Simulation summary

With r2SCAN+rVV10, we obtain for polar o-Hf0.5Zr0.5O2 with 12.5% of the cations replaced by La and 3.12% of the O sites left vacant as compensation ((111) film, εxx = εyy = +2%, single SQS cell (Hf14Zr14La4O62)) (remark: the polar phase is strongly distorted) a cell volume normalised by the number of cation sites of 35.62 Å^3, a d_polar, anion average, referenced to fluorite sites of 0.170 Å and a mean in-plane stress (tensile positive) of 5.5 GPa. Calculations on wurtzite GaN co-doped with Sr (25% of cation sites) and Sn (25% of cation sites) (stress-free, Ga24Sr12Sn12N48 SQS supercell, one configuration) with r2SCAN+rVV10 yield a cell volume normalised by the number of cation sites of 28.62 Å^3, a c/a ratio of 1.588 and an average internal structural parameter u of 0.3844.